DFT results

Calculations on the reaction O-[C5H13O2Si]* + Hf(MeCp)2Me(OMe) → O-Hf(MeCp)2(OMe)* + [C5H13O2Si]Me (Hf(MeCp)2Me(OMe) = methoxo(methyl)bis(methylcyclopentadienyl)hafnium) at a full inhibitor layer of trimethoxy(propyl)silane (bound by Si(nPr)(OMe)3 + H* → SiC5H13O2* + CH4O; 2.8 per nm²), less one molecule per cell, on a-SiO2 with a surface OH coverage of 4.1 per nm² (A = 1.45 nm², P = 10 Pa) with transition-state theory on optB88-vdW//r2SCAN+rVV10 (remark: not checked against measurements; a spectator ligand has slipped on or left its metal; an unconfirmed saddle; one patch of a glass that a learned potential made; the separated products may be too high; the slab has a lower form; with estimated vibrations) yield a common logarithm of the net per-site reaction rate in s⁻¹ at 150 °C, competition from other reactions ignored of -18.1, a common logarithm of the net per-site reaction rate in s⁻¹ at 250 °C, competition from other reactions ignored of -15.2 and a common logarithm of the net per-site reaction rate in s⁻¹ at 350 °C, competition from other reactions ignored of -13.2.
Calculations on the reaction [C4H9S]* + Hf(NEtMe)4 → NEtMe* + [C4H9S]Hf(NEtMe)3* (Hf(NEtMe)4 = tetrakis(ethylmethylamido)hafnium) at a full inhibitor layer of butanethiol (bound by BuSH → C4H9S* + ½ H2; 6.1 per nm²), less one molecule per cell, on bare Cu(111) slab (A = 1.48 nm², P = 10 Pa) with transition-state theory on rev-vdW-DF2//r2SCAN+rVV10 (remark: not checked against measurements; a higher saddle may lie on the way; a product has no bond to the surface, and might desorb; a surface atom is drawn up, over an unknown barrier; an inhibitor lifts off the surface, over an unknown barrier; an unconfirmed saddle; the product can fall back, so it assumes a further step that takes 1 s; the separated products may be too high; with estimated vibrations) yield a common logarithm of the net per-site reaction rate in s⁻¹ at 150 °C, competition from other reactions ignored of -33.7, a common logarithm of the net per-site reaction rate in s⁻¹ at 250 °C, competition from other reactions ignored of -30.4 and a common logarithm of the net per-site reaction rate in s⁻¹ at 350 °C, competition from other reactions ignored of -28.2.
Calculations on the reaction O-[C4H12NSi]* + HfCl4 → O-HfCl3* + [C4H12NSi]Cl at a full inhibitor layer of bis(dimethylamino)dimethylsilane (bound by SiMe2(NMe2)2 + H* → SiC4H12N* + C2H7N; 1.8 per nm²) on amorphous Al2O3 with 7.2 OH per nm² (1.11 nm² cell, gas at 10 Pa) with transition-state theory on optB88-vdW//r2SCAN+rVV10 (remark: not checked against measurements; an unconfirmed saddle; one patch of a glass that a learned potential made; the separated products may be too high; the slab has a lower form; with estimated vibrations) yield a common logarithm of the net per-site reaction rate in s⁻¹ at 150 °C, competition from other reactions ignored of -10.8, a common logarithm of the net per-site reaction rate in s⁻¹ at 250 °C, competition from other reactions ignored of -9.0 and a common logarithm of the net per-site reaction rate in s⁻¹ at 350 °C, competition from other reactions ignored of -7.8.
Calculations on the reaction [C5H7O2]* + Ru(tmm)(CO)3 → [C5H7O2]Ru(tmm)(CO)2* + CO (Ru(tmm)(CO)3 = tricarbonyl(trimethylenemethane)ruthenium) at a full inhibitor layer of acetylacetone (enol) (bound by Hacac → C5H7O2* + ½ H2; 2.5 per nm²), less one molecule per cell, on bare Ru(0001) (1.57 nm² cell, gas at 10 Pa) with transition-state theory on optB88-vdW//r2SCAN+rVV10 (remark: not checked against measurements; from a constrained structure, not a true saddle; other bonds change too; the top may be a constrained point on the way into the layer; with estimated vibrations) yield a common logarithm of the net per-site reaction rate in s⁻¹ at 150 °C, competition from other reactions ignored of -3.2, a common logarithm of the net per-site reaction rate in s⁻¹ at 250 °C, competition from other reactions ignored of -2.7 and a common logarithm of the net per-site reaction rate in s⁻¹ at 350 °C, competition from other reactions ignored of -2.4.
Calculations on the reaction HfCl4 → HfCl4* (between the inhibitors) at a full inhibitor layer of trimethoxy(propyl)silane (bound by Si(nPr)(OMe)3 → SiC5H13O2* + CH2O* + ½ H2; 2.0 per nm²), less one molecule per cell, on bare Mo(110) slab (A = 1.54 nm², P = 10 Pa) with transition-state theory on optB88-vdW//r2SCAN+rVV10 (remark: not checked against measurements; from a constrained structure, not a true saddle; the top may be a constrained point on the way into the layer; with estimated vibrations) yield a common logarithm of the net per-site reaction rate in s⁻¹ at 150 °C, competition from other reactions ignored of -8.6, a common logarithm of the net per-site reaction rate in s⁻¹ at 250 °C, competition from other reactions ignored of -4.4 and a common logarithm of the net per-site reaction rate in s⁻¹ at 350 °C, competition from other reactions ignored of -1.5.
Calculations on the reaction MoOF4 → MoOF3* + F* on amorphous Si3N4 with 4.3 NH2 and 4.3 NH per nm² (1.16 nm² cell, gas at 10 Pa) with transition-state theory on r2SCAN+rVV10 (remark: this method missed its lab check on sticking probabilities; an electron probably moves on adsorption; its edge-sharing tetrahedra may be unusually reactive; one patch of a glass that a learned potential made; other bonds change too; the product can fall back, so it assumes a further step that takes 1 s; the slab has a lower form; with estimated vibrations) yield a common logarithm of the net per-site reaction rate in s⁻¹ at 150 °C, competition from other reactions ignored of 0.0, a common logarithm of the net per-site reaction rate in s⁻¹ at 250 °C, competition from other reactions ignored of 2.4, a common logarithm of the net per-site reaction rate in s⁻¹ at 350 °C, competition from other reactions ignored of 2.6 and a common logarithm of the net per-site reaction rate in s⁻¹ at 450 °C, competition from other reactions ignored of 1.1.
With transition-state theory on r2SCAN+rVV10, we obtain for the reaction MoCp2H2 → C10H11Mo* + H* (by C-H scission; MoCp2H2 = bis(cyclopentadienyl)dihydridomolybdenum) at a full inhibitor layer of bis(dimethylamino)dimethylsilane (bound by SiMe2(NMe2)2 → SiC4H12N* + C2H6N*; 1.3 per nm²) on bare W(110) slab (A = 1.48 nm², P = 10 Pa) (remark: not checked against measurements; an unconfirmed saddle; assumes that the H is carried off; other bonds change too; the inhibitors move aside, over an unknown barrier; the top may be a constrained point on the way into the layer; with estimated vibrations) a common logarithm of the net per-site reaction rate in s⁻¹ at 150 °C, competition from other reactions ignored of -2.5, a common logarithm of the net per-site reaction rate in s⁻¹ at 250 °C, competition from other reactions ignored of -2.2 and a common logarithm of the net per-site reaction rate in s⁻¹ at 350 °C, competition from other reactions ignored of -2.0.
Calculations on the reaction Ge-H* + SnCl4 → Ge-Cl* + SnHCl3 on Ge(100)-(2×1), with one H on each dimer atom (1.28 nm² cell, gas at 10 Pa) with transition-state theory on HSE06-D3(BJ)//r2SCAN+rVV10 (remark: r2SCAN+rVV10 missed its lab check on sticking probabilities) yield a common logarithm of the net per-site reaction rate in s⁻¹ at 150 °C, competition from other reactions ignored of -3.8, a common logarithm of the net per-site reaction rate in s⁻¹ at 250 °C, competition from other reactions ignored of -3.0, a common logarithm of the net per-site reaction rate in s⁻¹ at 350 °C, competition from other reactions ignored of -2.5 and a common logarithm of the net per-site reaction rate in s⁻¹ at 450 °C, competition from other reactions ignored of -2.1.
With transition-state theory on r2SCAN+rVV10, we obtain for the reaction [C4H10O3P]* + Ru(tmm)(CO)3 → [C4H10O3P]Ru(tmm)(CO)2* + CO (Ru(tmm)(CO)3 = tricarbonyl(trimethylenemethane)ruthenium) at a full inhibitor layer of butylphosphonic acid (bound by BuPO3H2 → PC4H10O3* + ½ H2; 5.6 per nm²) on bare TiN(100) slab (A = 1.78 nm², P = 10 Pa) (remark: not checked against measurements; from a constrained structure, not a true saddle; its electronic state is in doubt; the final products' energy is unknown; with estimated vibrations) a common logarithm of the net per-site reaction rate in s⁻¹ at 150 °C, competition from other reactions ignored of -108.1, a common logarithm of the net per-site reaction rate in s⁻¹ at 250 °C, competition from other reactions ignored of -87.9 and a common logarithm of the net per-site reaction rate in s⁻¹ at 350 °C, competition from other reactions ignored of -74.1.
With transition-state theory on rev-vdW-DF2//r2SCAN+rVV10, we obtain for the reaction O-H* + Hf(NMe2)4 → O-Hf(NMe2)3* + HNMe2 (Hf(NMe2)4 = tetrakis(dimethylamido)hafnium) at a full inhibitor layer of methanethiol (bound by MeSH + OH* → CH3S* + H2O; 3.3 per nm²) on amorphous HfO2 with 6.7 OH per nm² (1.19 nm² cell, gas at 10 Pa) (remark: not checked against measurements; from a constrained structure, not a true saddle; one patch of a glass that a learned potential made; with estimated vibrations) a common logarithm of the net per-site reaction rate in s⁻¹ at 150 °C, competition from other reactions ignored of 4.1, a common logarithm of the net per-site reaction rate in s⁻¹ at 250 °C, competition from other reactions ignored of 3.4 and a common logarithm of the net per-site reaction rate in s⁻¹ at 350 °C, competition from other reactions ignored of 1.9.
Calculations on the reaction Ru(EtCp)2 → C14H17Ru* + H* (by C-H scission, and then H2O leaves to the gas, taking the surface's OH with it; Ru(EtCp)2 = bis(ethylcyclopentadienyl)ruthenium) on Cu2O(100) with 5.6 bridging OH per nm² (a model of copper's native oxide) (1.43 nm² cell, gas at 10 Pa) with transition-state theory on rev-vdW-DF2//r2SCAN+rVV10 (remark: this method missed its lab check on sticking probabilities; an upper limit) yield a common logarithm of the net per-site reaction rate in s⁻¹ at 150 °C, competition from other reactions ignored of -8.0, a common logarithm of the net per-site reaction rate in s⁻¹ at 250 °C, competition from other reactions ignored of -6.5, a common logarithm of the net per-site reaction rate in s⁻¹ at 350 °C, competition from other reactions ignored of -5.5 and a common logarithm of the net per-site reaction rate in s⁻¹ at 450 °C, competition from other reactions ignored of -4.8.
Calculations on the reaction [C4H12NSi]* + Ru(tmm)(CO)3 → [C4H12NSi]Ru(tmm)(CO)2* + CO (Ru(tmm)(CO)3 = tricarbonyl(trimethylenemethane)ruthenium) at a full inhibitor layer of bis(dimethylamino)dimethylsilane (bound by SiMe2(NMe2)2 + H* → SiC4H12N* + C2H7N; 1.9 per nm²) on Ru(0001) surface covered by disordered RuO2 with 3.8 OH/nm² (Ru native-oxide model) (A = 1.57 nm², P = 10 Pa) with transition-state theory on optB88-vdW//r2SCAN+rVV10 (remark: not checked against measurements; an unconfirmed saddle; its electronic state is in doubt; one patch of a glass that a learned potential made; with estimated vibrations) yield a common logarithm of the net per-site reaction rate in s⁻¹ at 150 °C, competition from other reactions ignored of -16.6, a common logarithm of the net per-site reaction rate in s⁻¹ at 250 °C, competition from other reactions ignored of -13.7 and a common logarithm of the net per-site reaction rate in s⁻¹ at 350 °C, competition from other reactions ignored of -11.7.